Simulation summary

* trigonal ordered Sn0.2Si0.8C (P3m1, no. 156), -1% uniaxial strain along [1-100]: GFN1-xTB (tight binding) (remark: doubtful) electron band mass 0.68 mₑ
* ordered VS0.5Se1.5, free-standing 2D crystal, on the lattice of W2SSe3: r2SCAN (remark: doubtful) IP 5.78 eV
* Ti2MgO4 spinel (Fd-3m, no. 227), +2% biaxial strain in the (001) plane: r2SCAN atomic volume 11.1 Å³ per atom
* tetragonal WSnLi2O6 (P4/m, no. 83), at 5 GPa: HSE06 calculated energy gap 3.62 eV